Simulation summary

Crystal, Symmetry, Case, Theory, Work function [eV], experiment
C49 hafnium disilicide, -, "(110) slab, t_film = 14.3 Å", PW91, 2.97, HfSi2 (Cmcm): work function 4.51 eV (298 K)
Si₂CGe, Cm, "(010) slab, t_film = 5.1 Å", PBEsol+D3(BJ), 5.05, -